DFT results

Formula  Symmetry  Case  Method  Remark  Surface energy σ [J m-2]
Rb2KRhCl6  P-3m1  (11-20) surface, 10.5 Å film  r²SCAN  -  0.16
Cd2ZnTe3  No. 9  (0 1 0) surface, 20.2 Å film  vdW-DF2  doubtful: it includes the strain energy of another functional's geometry  0.26
Sc3Cu  No. 71  (0 1 0) surface, 9.5 Å film  HSE  doubtful: it includes the strain energy of another functional's geometry  1.20
Pt3Pd2Cu  No. 164  (10-10) surface, 9.4 Å film  r²SCAN  -  1.88
Zr3MnAl3Si2  No. 189  (10-10) surface, 17.0 Å film  SevenNet-l3i5 (machine-learned potential)  -  1.81
VPt2Pd6  No. 69  (1 0 0) surface, 5.8 Å film  r²SCAN  -  1.94
Hf3MoRu2  No. 123  (1 1 0) surface, 11.4 Å film  HISS  doubtful: it includes the strain energy of another functional's geometry  2.76
YTi2Co2  No. 139  (1 0 0) surface, 4.1 Å film  HSE  doubtful: it includes the strain energy of another functional's geometry  1.63
InAl4P2As3  No. 44  (1 0 0) surface, 8.0 Å film  r²SCAN  -  0.83
Y4RuIr2  No. 166  (0001) surface, 15.5 Å film  HSE  doubtful: it includes the strain energy of another functional's geometry  0.89
Cu3Si2  No. 166  (0001) surface, 9.8 Å film  HSE  doubtful: it includes the strain energy of another functional's geometry  1.57
Y2Ni2Ga  No. 71  (0 1 0) surface, 5.3 Å film  GGA-PBEsol  -  1.51
Mg2PtAg3O6  C2/m  (010) surface, 13.8 Å film  MACE-MPA-0 (machine-learned potential)  -  0.73
Ti5In4Ga  P4/mmm  (110) surface, 6.2 Å film  r²SCAN+D3(BJ)-ATM  -  1.63
W4Ni3  Cm  (010) surface, 4.0 Å film  r²SCAN  doubtful: the cell's symmetry or starting geometry may have kept it from a lower structure  2.77
TiNbSi4  No. 12  (0 0 1) surface, 14.3 Å film  HSE  doubtful: it includes the strain energy of another functional's geometry  1.68